Simulation summary

| crystal | space group | theory | remark | result |
|---|---|---|---|---|
| YPb | P4/mmm | DFT (r2SCAN) | - | volume 28 Å³ per atom |
| FeBr3 | R-3 | DFT-PBE | - | net magnetic moment 0.0 μB per atom |
| GdTa₂BeB₅ | P6₃/mmc | DFT (r2SCAN) | the magnetic order is undecided | largest atomic moment 7.00 μB; magnetisation 0.00 T; size of the spin polarisation at Fermi level 0.0 %; lead of parallel spins over the best other order -1 meV per magnetic atom |
| ThMn2As2 | I4/mmm | DFT (r2SCAN) | - | volume 19 Å³ per atom |